[DFT-LDA] KICl2 (0 0 1) surface (C2/c), 8.7 Å thick film (remark: doubtful: it includes the strain energy of another functional's geometry): surface energy = 0.10 J/m2
[MEAM (force field)] MnFe2Ni3 (1 0 1) surface (P4/mmm), 9.5 Å thick film: surface energy = 2.03 J/m2
[HSE] MgZrRhIn (F-43m), (110) surface, 7.0 Å film (remark: doubtful: it includes the strain energy of another functional's geometry): surface energy = 1.48 J/m2
[EAM (force field)] AgCuAl3 (1 1 0) surface (I4mm), 5.9 Å thick film: surface energy = 1.11 J/m2